First-principles data

## orthorhombic AgSeO4 [No. 62]
r2SCAN meta-GGA results
effective electron mass in the b direction: 2.8 m₀
effective mass of electrons along the crystallographic c axis: 4.0 m₀
electron effective mass along a: 5.8 m₀

## C18H14BrN3O2 [P-1]
r2SCAN+rVV10 results
m$_e$* (12° from [1$\bar{1}$0]): 3.5 m₀
conduction-band effective mass at 18° from the normal to the (001) plane: 17 m₀
m$_e$* (24° from [110]): 42 m₀

## Cu$_2$CoFe$_3$(PO$_4$)$_6$ [#146]
r2SCAN+U results
electron effective mass in the ab plane: 6.2 m₀
effective mass of electrons along the crystallographic c axis: 3.1 m₀

## Fr$_4$CrTe$_4$ [#121]
r2SCAN+rVV10 results
electron effective mass in the ab plane: 6.1 m₀
effective mass of electrons along the crystallographic c axis: 2.5 m₀

## (C$_6$H$_8$N$_2$)(C$_6$I$_2$F$_4$) [#2]
r2SCAN+rVV10 results
m$_e$* at 11° from b: 2.5 m₀
conduction-band effective mass 15° off the bc-plane normal: 3.5 m₀

## C$_{10}$H$_5$BrCl$_2$N$_2$ [#4]
r2SCAN+rVV10 results
effective electron mass in the b direction: 3.0 m₀
m$_e$* (22° from [101]): 13 m₀
m$_e$* (3° from [10$\bar{1}$]): 31 m₀

## RbCuTe [#12]
r2SCAN+rVV10 results
m$_e$* (20° from [101]): 0.20 m₀
effective electron mass in the b direction: 0.23 m₀
m$_e$* (21° from [10$\bar{1}$]): 0.33 m₀

## NaWBr$_6$ [#15]
r2SCAN+U+rVV10 results
effective electron mass in the b direction: 1.0 m₀
electron effective mass along a: 1.1 m₀